Computed values

We ran DFT (r2SCAN) on Zr_i in monoclinic ZrO2 (net spin 0 μB at charge +4 and 1 μB at charge +3) (remark: such values missed their lab check) and found that its emission FWHM at 0 K for electron capture in charge state +4 is 0.49 eV.